DFT results

r²SCAN+rVV10 run on C₁₆H₁₂N₂OS [No. 2] finished: volume = 10 Å³/atom
r2SCAN meta-GGA run on Ba₂SiN₂ [No. 64] finished: volume = 22 Å³/atom
r2SCAN meta-GGA run on Sr₂RhPtN [No. 123] finished: volume = 21 Å³/atom
r²SCAN+rVV10 run on KLi₂YCl₆ [No. 146] finished: volume = 24 Å³/atom